Computed values

formula	space group	system	method	remark	result
ordered ZrPtGe$_{0.5}$Sn$_{0.5}$	R3m	-	LDA	doubtful: it includes the strain energy of another functional's geometry	energy of formation -1.0 eV per atom
SnMg	P$\bar{6}$m2	lattice fixed to that of InSn	PBEsol+SOC	-	density of states within about 0.2 eV of the Fermi level 0.501 states/eV per atom
PtIr$_2$Zr	P4/mmm	-	PET-OMat-S (machine-learned potential)	-	energy of formation -0.8 eV per atom
InCa$_3$O	Pm$\bar{3}$m	-	r2SCAN	doubtful: two programs disagree under PBEsol	electron-phonon coupling constant λ 1.270
SnGe$_2$N$_4$	Imma	+0.5% (010) biaxial strain	r2SCAN+D3(BJ)-ATM	-	calculated band gap 1.2 eV
Y2O2BrI	P4mm	-	LDA	-	shear modulus (Hill average) 28.44 GPa; Young's modulus (Hill average) 69.24 GPa; elastic constant C11 152.1 GPa; elastic constant C12 35.90 GPa; elastic constant C13 18.66 GPa
NiScLiGe	F$\bar{4}$3m	-	HSE06	doubtful: it includes the strain energy of another functional's geometry	energy of formation -0.7 eV per atom
InCs$_2$As	Amm2	-	PBEsol	-	shear modulus (Hill average) 4.36 GPa; Young's modulus (Hill average) 11.89 GPa; Poisson's ratio (Hill average) 0.363; longitudinal speed of sound in a polycrystal 2.119 km/s; transverse speed of sound in a polycrystal 0.983 km/s